Calculated properties

Compound & Case & Functional & Remark & Result \\
\hline
gas-phase reaction Zr(CF3)(NMe2)3 → Zr(CF3)(NMe2)2 + NMe2 & - & ωB97M(2)//PBE0-D3(BJ) & not checked against measurements; a species has a lower, rearranged form & bond dissociation enthalpy at 298 K 389.4 kJ/mol \\
the gas-phase reaction Hf(NH2)3(NMe2) → Hf(NH2)2(NMe2) + NH2 & - & CCSD(T)//PBE0-D3(BJ) & not checked against measurements; a structure keeps a stray imaginary mode & bond dissociation enthalpy at 298 K 438.4 kJ/mol \\
the gas-phase reaction SbCl3(OH2) → SbCl3 + H2O & - & CCSD(T)//PBE0-D3(BJ) & not checked against measurements; a ligand is only loosely held & bond dissociation enthalpy at 298 K 25.7 kJ/mol \\
gas-phase reaction InCl2Br → InClBr + Cl & - & ωB97M-V//PBE0-D3(BJ) & not checked against measurements & bond dissociation enthalpy at 298 K 360.3 kJ/mol; Gibbs free energy change of the reaction at 298 K and 1 bar 319 kJ/mol; Gibbs free energy change of the reaction at 500 K and 1 bar 290 kJ/mol; Gibbs free energy change of the reaction at 700 K and 1 bar 261 kJ/mol \\
gas-phase reaction Ga(NEt2)3 → Ga(NEt2)2 + NEt2 & - & ωB97M(2)//PBE0-D3(BJ) & not checked against measurements & bond dissociation enthalpy at 298 K 316.0 kJ/mol \\
gas-phase reaction Si(CF3)Cl3 → SiCl3 + CF3 & - & ωB97M(2)//PBE0-D3(BJ) & - & bond dissociation enthalpy at 298 K 358.2 kJ/mol \\
gas-phase reaction InMe2(CF3) → InMe(CF3) + Me & - & ωB97M(2)//PBE0-D3(BJ) & not checked against measurements & bond dissociation enthalpy at 298 K 273.0 kJ/mol \\
the gas-phase reaction Ti(NMe2)3(Me-amd) → Ti(NMe2)3 + Me-amd & Me-amd: N,N'-dimethylacetamidinato & CCSD(T)//PBE0-D3(BJ) & not checked against measurements; the program warned about an electronic state & bond dissociation enthalpy at 298 K 419.7 kJ/mol \\